rev-vdW-DF2 on r²SCAN+rVV10 geometries gives single Y atom on unsupported graphene with a six-carbon pore, one hexagon in size, whose 6 pore-edge atoms are substituted by N (remark: the same calculation in r2SCAN+rVV10 missed its lab check) a binding energy at the global-minimum site with respect to the free atom, positive if bound of 8.66 eV and an energy at the most stable site relative to an adatom on the pristine sheet of -6.96 eV.